First-principles data

- Pt₃SnS₈, neutral Pt on the S site (site 1 of 4) in a sheet, 36-atom cell, chemical potentials of the pure elements: hybrid DFT (HSE06) formation energy 1.83 eV
- Zn₃Au₄Ni (space group P4/mmm, tetragonal): DFT (r2SCAN) density of states within about 0.2 eV of the Fermi level 0.359 states/eV per atom
- In₈RhSc₂ (space group P4/mmm, tetragonal): DFT (PBEsol) lattice constant a 4.507 Å, lattice constant c 11.71 Å
- CoI2O6 (space group P21): DFT (PBEsol) largest spin moment on one atom 2.469 μB
- PtPdGe(100) slab (space group P4/nmm, tetragonal), 7.7-Å-thick slab: DFT (PBEsol) surface energy 1.47 J/m2
- InBa₂O₃F(100) slab (space group P4/nmm, tetragonal), 10.4-Å-thick slab: optPBE-vdW ionization energy 4.31 eV
- Mg2TaN3 (space group C2/m), (010) surface, 13.9 Å film: HISS+SOC (remark: doubtful: it includes the strain energy of another functional's geometry) surface energy 3.55 J/m2
- TaWSe2Te2 (space group P3m1), neutral Se-on-Te antisite (site 4 of 4), 36-atom cell, from the pure elements: rVV10 formation energy -0.68 eV
- Na2TeO3 (space group P21/c): r²SCAN+D4 computed widest gap near the Fermi level 3.657 eV, computed gap between filled and empty levels 3.657 eV
- In₂Ni₈P (space group P4/mmm, tetragonal): HSE12s density of states within about 0.4 eV of the Fermi level 0.361 states/eV per atom
- Ni₂PtFe(100) slab (space group I4̄m2, tetragonal), 5.4-Å-thick slab: r²SCAN+rVV10 work function 4.93 eV
- TaZr₂Hf₂S₁₀ (space group P3̄m1, trigonal), neutral H interstitial, 45-atom host supercell: rVV10 density of states within about 0.4 eV of the Fermi level 0.316 states/eV per atom